DFT results

## monoclinic BaCr$_{2}$Te$_{4}$ [P2$_{1}$/m, no. 11]
r²SCAN results
remark: the magnetic order is undecided
maximum local magnetic moment: 3.20 μB
magnetization: 0.30 T
energy of the lowest non-ferromagnetic order relative to the ferromagnetic state: 0.0 meV per magnetic atom

## monoclinic CoCrO(PO$_{4}$) [C2/c, no. 15]
PBE+U results
maximum local magnetic moment: 2.59 μB
magnetization: 0.00 T
energy of the lowest non-ferromagnetic order relative to the ferromagnetic state: -13 meV per magnetic atom